Compound & Space group & Theory & Remark & Formation energy from the elements [eV/atom] \\
\hline
MgYRh & Pnma & DFT-r2SCAN & - & -0.68 \\
ZrCu$_{6}$Ga$_{6}$ & Immm, no. 71 & DFT-HSE06 & doubtful: it includes the strain energy of another functional's geometry & -0.29 \\